Calculated properties

When the reaction SiClN(CH3)2* → N(CH3)2* + SiCl* on Si-terminated CoSi2(111) is calculated with rev-vdW-DF2, the breaking N-Si bond distance at the TS is 2.47 angstrom, the ν‡ (magnitude of the imaginary frequency, fixed slab) is 76 cm-1, the q_ads(TS), net Bader charge is -0.48 e and the zero-point energy contribution to the forward activation barrier is -0.04 eV.
We ran rev-vdW-DF2 on SiIN(CH3)2* → N(CH3)2* + SiI* on Si-terminated Mo3Si(110) and found that its breaking N-Si bond distance at the TS is 2.84 angstrom, its ν‡ (magnitude of the imaginary frequency, fixed slab) is 116 cm-1, its q_ads(TS), net Bader charge is -0.84 e and its zero-point energy contribution to the forward activation barrier is -0.06 eV.
We ran rev-vdW-DF2 on the surface reaction SiN(CH3)2* + H* → HN(CH3)2* + Si* on the Ni/Si-terminated NiSi(111) surface (remark: the saddle is only one stage's, and another may be higher; a much lower path may exist; DFT didn't follow the whole path) and found that its breaking N-Si bond distance at the TS is 1.82 angstrom, its length of the forming N-H bond in the transition state is 1.58 angstrom, its ν‡ (magnitude of the imaginary frequency, fixed slab) is 738 cm-1, its q_ads(TS), net Bader charge is 0.18 e and its zero-point energy contribution to the forward activation barrier is -0.11 eV.
When the reaction SiIN(CH3)2* → N(CH3)2* + SiI* on Si/Ti-terminated C54-TiSi2(131) (axes a < b < c) is calculated with rev-vdW-DF2 (remark: the barrier may be far too high, as the path may not begin at the reactant's lowest pose), the breaking N-Si bond distance at the TS is 3.63 angstrom, the ν‡ (magnitude of the imaginary frequency, fixed slab) is 42 cm-1, the q_ads(TS), net Bader charge is -0.64 e and the zero-point energy contribution to the forward activation barrier is -0.08 eV.
When the elementary step *SiClN(C(CH3)(NCH(CH3)2))(CH(CH3)2) → *iPr-amd + *SiCl on δ-Ni2Si(100) (Ni-terminated, axes b < a < c) (iPr-amd: N,N'-diisopropylacetamidinate) is calculated with rev-vdW-DF2, the breaking N-Si bond distance at the TS is 2.37 angstrom, the ν‡ (magnitude of the imaginary frequency, fixed slab) is 85 cm-1, the q_ads(TS), net Bader charge is 0.02 e and the zero-point energy contribution to the forward activation barrier is -0.03 eV.
We ran rev-vdW-DF2 on the reaction SiN(CH3)2* + H* → HN(CH3)2* + Si* on Si-terminated NbSi2(10-12) (remark: the saddle is only one stage's, and another may be higher; DFT didn't follow the whole path) and found that its breaking N-Si bond distance at the TS is 1.83 angstrom, its length of the forming N-H bond in the transition state is 1.50 angstrom, its ν‡ (magnitude of the imaginary frequency, fixed slab) is 1267 cm-1, its q_ads(TS), net Bader charge is -0.18 e and its zero-point energy contribution to the forward activation barrier is -0.05 eV.